compound	space group	method	remark	highest phonon wavenumber, LO-TO splitting not included [cm⁻¹]	phonon zero-point energy [eV per atom]	S$_{vib}$ at 298 K per mole of formula units [J/(mol K)]
ClSc	R$\bar{3}$m, No. 166	rev-vdW-DF2	open d shells are described poorly without a U	341	0.032	66.1
hexagonal WC	P-6m2	rev-vdW-DF2	-	742	0.078	32.2
gamma-Cl$_2$Zn	-	rev-vdW-DF2	has imaginary modes	303	0.031	110.1
Cu3Al	Pmmn	rev-vdW-DF2	-	300	0.033	124.8